At the G0W0@ωB97X-D3(BJ)//ωB97X-D3(BJ) level, gaseous GaMe2(NHtBu) (name: (tert-butylamido)dimethylgallium) (remark: not checked against measurements) shows an ionization energy of occupied level 20, counted from the highest, degenerate levels grouped of 27.1 eV.